DFT results

a-InGaZnO4 (cooling rate 3 K/ps), Zn atom (bonded to 4 O and 1 H; to 4 O without the defect; 1.84 Å from the defect) at interstitial H (charge -1; as H on metal; nearest metals Ga at 1.6 Å, Zn at 1.8 Å, Zn at 2.5 Å, Ga at 2.6 Å and Zn at 2.7 Å) by DFT (r2SCAN) (remark: not checked against measurements; a learned potential made the glass; usually not the lowest form at this charge; without the cell's charged background, about 0.2 eV higher per unit of positive charge; with the core hole its sign may differ) → Zn 1s binding energy shift without final-state effects, relative to the Zn average in the defect-free film -0.25 eV, initial-state Zn 1s core-level binding energy shift relative to the same atom in the defect-free structure -0.18 eV
a-InGaZnO (In:Ga:Zn = 3:1:2), Zn atom (bonded to 4 O; 3.01 Å from the defect) at an O vacancy holding one H (charge -1; as H on metal; the missing O was bonded to 3 In and 1 Zn; nearest metals Zn at 1.7 Å, In at 2.1 Å, In at 2.4 Å, In at 2.5 Å and In at 3.5 Å) by DFT (r2SCAN) (remark: not checked against measurements; a learned potential made the glass; it may ionize in a larger cell; metals trap two of the electrons, and in HSE06 such forms are almost never as stable as charge +1; without the cell's charged background, about 0.2 eV higher per unit of positive charge; with the core hole its sign may differ) → Zn 1s binding energy shift without final-state effects, relative to the Zn average in the defect-free film 0.15 eV, initial-state Zn 1s core-level binding energy shift relative to the same atom in the defect-free structure 0.00 eV
amorphous In-Ga-Zn oxide (In:Ga:Zn = 1:2:1), Zn atom (bonded to 4 O; to 5 O without the defect; 2.62 Å from the defect) at an O vacancy (charge +2; the missing O was bonded to 1 In and 2 Ga; nearest metals Ga at 2.0 Å, In at 2.4 Å, Ga at 2.6 Å, Zn at 2.6 Å and In at 3.2 Å) by DFT (r2SCAN) (remark: not checked against measurements; a learned potential made the glass; includes a lasting rearrangement of the glass; without the cell's charged background, about 0.2 eV higher per unit of positive charge; with the core hole its sign may differ) → Zn 1s binding energy shift without final-state effects, relative to the Zn average in the defect-free film 0.00 eV, initial-state Zn 1s core-level binding energy shift relative to the same atom in the defect-free structure -0.02 eV
a-InGaZnO (In:Ga:Zn = 4:2:3), Zn atom (neighbours O at 1.94, 1.94 and 2.01 Å; H at 1.70 Å; nearest metal In at 2.97 Å; 1.7 Å from the defect) at interstitial H (charge -1; as H on metal; nearest metals Zn at 1.7 Å, Zn at 1.8 Å, In at 2.4 Å, In at 3.2 Å and Ga at 3.2 Å) by DFT (r2SCAN) (remark: not checked against measurements; a learned potential made the glass; usually not the lowest form at this charge; includes a lasting rearrangement of the glass; without the cell's charged background, about 0.2 eV higher per unit of positive charge; with the core hole its sign may differ) → Zn 1s binding energy shift without final-state effects, relative to the Zn average in the defect-free film 0.48 eV, initial-state Zn 1s core-level binding energy shift relative to the same atom in the defect-free structure 0.27 eV
a-Ga-Zn-O (cation ratio Ga:Zn = 2:1), Zn atom (bonded to 5 O; 2.41 Å from the defect) at interstitial H (charge -1; as a hydroxyl; nearest metals Zn at 2.4 Å, Zn at 2.5 Å, Zn at 2.6 Å, Zn at 2.8 Å and Ga at 2.8 Å) by DFT (r2SCAN) (remark: not checked against measurements; a learned potential made the glass; metals trap two of the electrons, and in HSE06 such forms are almost never as stable as charge +1; includes a lasting rearrangement of the glass; without the cell's charged background, about 0.2 eV higher per unit of positive charge; with the core hole its sign may differ) → Zn 1s binding energy shift without final-state effects, relative to the Zn average in the defect-free film -0.26 eV, initial-state Zn 1s core-level binding energy shift relative to the same atom in the defect-free structure 0.17 eV
a-In-Zn-O (cation ratio In:Zn = 1:2), Zn atom (bonded to 4 O; 3.92 Å from the defect) at an O vacancy (charge 0; the missing O was bonded to 2 In and 2 Zn; nearest metals In at 1.5 Å, Zn at 1.9 Å, In at 2.6 Å, Zn at 3.0 Å and Zn at 3.0 Å) by DFT (r2SCAN) (remark: not checked against measurements; a learned potential made the glass; with the core hole its sign may differ) → Zn 1s binding energy shift without final-state effects, relative to the Zn average in the defect-free film 0.29 eV, initial-state Zn 1s core-level binding energy shift relative to the same atom in the defect-free structure -0.06 eV
a-InGaZnO (In:Ga:Zn = 1:1:2), Zn atom (bonded to 4 O; 3.97 Å from the defect) at interstitial H (charge -1; as H on metal; nearest metals Zn at 1.5 Å, In at 2.0 Å, In at 3.3 Å, Zn at 3.6 Å and In at 3.7 Å) by DFT (r2SCAN) (remark: not checked against measurements; a learned potential made the glass; usually not the lowest form at this charge; includes a lasting rearrangement of the glass; without the cell's charged background, about 0.2 eV higher per unit of positive charge; with the core hole its sign may differ) → Zn 1s binding energy shift without final-state effects, relative to the Zn average in the defect-free film -0.01 eV, initial-state Zn 1s core-level binding energy shift relative to the same atom in the defect-free structure -0.22 eV
a-Ga-Zn-O (cation ratio Ga:Zn = 1:2), Zn atom (bonded to 4 O; 3.77 Å from the defect) at an O vacancy (charge 0; the missing O was bonded to 1 Ga and 2 Zn; nearest metals Ga at 1.5 Å, Zn at 1.6 Å, Zn at 2.0 Å, Ga at 3.1 Å and Zn at 3.6 Å) by DFT (r2SCAN) (remark: not checked against measurements; a learned potential made the glass; with the core hole its sign may differ) → Zn 1s binding energy shift without final-state effects, relative to the Zn average in the defect-free film 0.11 eV, initial-state Zn 1s core-level binding energy shift relative to the same atom in the defect-free structure -0.12 eV
a-InGaZnO (In:Ga:Zn = 1:3:2), Zn atom (neighbours O at 1.96, 1.97 and 1.98 Å; H at 1.69 Å; nearest metal Ga at 3.27 Å; 1.69 Å from the defect) at interstitial H (charge -1; as H on metal; nearest metals Zn at 1.7 Å, Zn at 2.1 Å, Ga at 2.5 Å, In at 3.2 Å and Zn at 3.4 Å) by DFT (r2SCAN) (remark: not checked against measurements; a learned potential made the glass; usually not the lowest form at this charge; without the cell's charged background, about 0.2 eV higher per unit of positive charge; with the core hole its sign may differ) → Zn 1s binding energy shift without final-state effects, relative to the Zn average in the defect-free film -0.11 eV, initial-state Zn 1s core-level binding energy shift relative to the same atom in the defect-free structure 0.01 eV
a-In-Zn-O (cation ratio In:Zn = 1:3), Zn atom (bonded to 4 O; 3.21 Å from the defect) at interstitial H (charge -1; as H on metal; nearest metals Zn at 1.6 Å, Zn at 1.9 Å, In at 2.9 Å, Zn at 3.0 Å and Zn at 3.0 Å) by DFT (r2SCAN) (remark: not checked against measurements; a learned potential made the glass; usually not the lowest form at this charge; without the cell's charged background, about 0.2 eV higher per unit of positive charge; with the core hole its sign may differ) → Zn 1s binding energy shift without final-state effects, relative to the Zn average in the defect-free film 0.25 eV, initial-state Zn 1s core-level binding energy shift relative to the same atom in the defect-free structure -0.05 eV
a-InGaZnO (In:Ga:Zn = 1:3:6), Zn atom (bonded to 4 O; 2.59 Å from the defect) at interstitial H (charge -1; as a hydroxyl; nearest metals Ga at 2.4 Å, Zn at 2.5 Å, Zn at 2.6 Å, Zn at 2.7 Å and Ga at 2.9 Å) by DFT (r2SCAN) (remark: not checked against measurements; a learned potential made the glass; metals trap two of the electrons, and in HSE06 such forms are almost never as stable as charge +1; includes a lasting rearrangement of the glass; without the cell's charged background, about 0.2 eV higher per unit of positive charge; with the core hole its sign may differ) → Zn 1s binding energy shift without final-state effects, relative to the Zn average in the defect-free film 0.36 eV, initial-state Zn 1s core-level binding energy shift relative to the same atom in the defect-free structure 0.11 eV
a-In-Zn-O (cation ratio In:Zn = 1:1), Zn atom (bonded to 4 O; 3.52 Å from the defect) at interstitial H (charge +1; as a hydroxyl; nearest metals In at 2.3 Å, Zn at 2.5 Å, In at 2.6 Å, In at 2.6 Å and In at 2.9 Å) by DFT (r2SCAN) (remark: not checked against measurements; a learned potential made the glass; without the cell's charged background, about 0.2 eV higher per unit of positive charge; with the core hole its sign may differ) → Zn 1s binding energy shift without final-state effects, relative to the Zn average in the defect-free film 0.00 eV, initial-state Zn 1s core-level binding energy shift relative to the same atom in the defect-free structure -0.01 eV